DFT results

When orthorhombic TiPt2O6 [Pbcn] is calculated with r²SCAN+U, quasi-harmonic to first order, the mean linear thermal expansivity α (r2SCAN+U, T = 300 K) is 4.1 ppm/K, the r²SCAN+U average coefficient of linear thermal expansion between 300 and 1000 K is 5.5 ppm/K, the Grüneisen γ (r²SCAN+U, 300 K) is 1.01 and the r2SCAN+U thermal pressure coefficient at 300 K is 2.81 MPa/K.

When rhombohedral AlTiB2O6 [R-3] is calculated with r²SCAN+U, quasi-harmonic to first order, the mean linear thermal expansivity α (r2SCAN+U, T = 300 K) is 5.5 ppm/K, the r²SCAN+U average coefficient of linear thermal expansion between 300 and 1000 K is 7.1 ppm/K, the Grüneisen γ (r²SCAN+U, 300 K) is 1.15 and the r2SCAN+U thermal pressure coefficient at 300 K is 3.21 MPa/K.

We ran r²SCAN+U, quasi-harmonic to first order on trigonal Mo2Si2O7 [P-31m] and found that its mean linear thermal expansivity α (r2SCAN+U, T = 300 K) is 0.7 ppm/K, its r²SCAN+U average coefficient of linear thermal expansion between 300 and 1000 K is 2.0 ppm/K, its Grüneisen γ (r²SCAN+U, 300 K) is 0.15 and its r2SCAN+U thermal pressure coefficient at 300 K is 0.31 MPa/K.

We ran r²SCAN+U, quasi-harmonic to first order on tetragonal Mo2TaB3O12 [I4_1/amd] and found that its mean linear thermal expansivity α (r2SCAN+U, T = 300 K) is 3.0 ppm/K, its r²SCAN+U average coefficient of linear thermal expansion between 300 and 1000 K is 4.5 ppm/K, its Grüneisen γ (r²SCAN+U, 300 K) is 0.83 and its r2SCAN+U thermal pressure coefficient at 300 K is 2.28 MPa/K.

When Er2Mo2O7 [P1] is calculated with r²SCAN+U, quasi-harmonic to first order, the mean linear thermal expansivity α (r2SCAN+U, T = 300 K) is 3.5 ppm/K, the r²SCAN+U average coefficient of linear thermal expansion between 300 and 1000 K is 4.6 ppm/K, the Grüneisen γ (r²SCAN+U, 300 K) is 0.62 and the r2SCAN+U thermal pressure coefficient at 300 K is 1.61 MPa/K.

When hexagonal Fe2Be3Si6O18 [P6/mcc] is calculated with r²SCAN+U, quasi-harmonic to first order, the mean linear thermal expansivity α (r2SCAN+U, T = 300 K) is -0.4 ppm/K, the r²SCAN+U average coefficient of linear thermal expansion between 300 and 1000 K is 1.1 ppm/K, the Grüneisen γ (r²SCAN+U, 300 K) is -0.11 and the r2SCAN+U thermal pressure coefficient at 300 K is -0.22 MPa/K.

We ran r²SCAN+U, quasi-harmonic to first order on cubic NiO2 [Fd-3m] and found that its mean linear thermal expansivity α (r2SCAN+U, T = 300 K) is 4.7 ppm/K, its r²SCAN+U average coefficient of linear thermal expansion between 300 and 1000 K is 6.6 ppm/K, its Grüneisen γ (r²SCAN+U, 300 K) is 0.64 and its r2SCAN+U thermal pressure coefficient at 300 K is 1.70 MPa/K.